r²SCAN+U gives Ni2Sr2KO6 [C2/c] a calculated least direct gap of 1.33 eV. r²SCAN+U predicts that Ni3VO5 [P-1] has a density of 5.67 g/cm³ and an energy above competing phases of 82 meV/atom. hybrid DFT (HSE06) predicts that melilite-type Be2Y2SiO7 has a calculated band gap of 7.0 eV. DFT (r2SCAN) gives HgMg4O5 [R-3m] a density of 5.86 g/cm³, an energy above competing phases of 24 meV/atom and a cohesive energy of 4.59 eV/atom. DFT (r2SCAN) gives TlTh3C [Pm-3m] a formation energy of -0.3 eV per atom. r²SCAN+rVV10 predicts that CrMnZnTe3 [P3m1] has a volume of 25 Å³ per atom. DFT (r2SCAN) gives ZnMoO4 [P63mc] a density of 2.45 g/cm³, an energy above competing phases of 43 meV/atom and a cohesive energy of 5.02 eV/atom. Experimentally, ZnMoO4 (P-1) has a density of 4.34 g/cm³. DFT (r2SCAN) predicts that Ni3CaSe4 [Pm-3n] has a magnetic moment of 0.0 μB per atom. r²SCAN+U gives LiNiAl2O4 [C2/m] a shear modulus of 98 GPa and a Young's modulus of 245 GPa. DFT (r2SCAN) predicts that W2Fe4MgBa5KRbO19 [P63mc] has a calculated least direct gap of 2.08 eV. r²SCAN+rVV10 gives GaRuYSb3 [R3m] a magnetic moment of 0.0 μB per atom. DFT (r2SCAN) gives TbH3 [Pmmn] a formation energy of -0.7 eV per atom. r²SCAN+rVV10 gives CrBi2S4 [C2/m] (remark: the magnetic order is undecided) a largest atomic moment of 2.72 μB, a magnetisation of 0.08 T, a size of the spin polarisation at Fermi level of 4 % and a lead of parallel spins over the best other order of 0.0 meV per magnetic atom. r²SCAN+rVV10 gives WYSbO7 [P21/c] a magnetic moment of 0.0 μB per atom. DFT (r2SCAN) predicts that Y2Eu2Se5 [Pbam] has a formation energy of -2.2 eV per atom. r²SCAN+rVV10 predicts that MoSnN [P4/nmm] has a calculated band gap of 0.0 eV.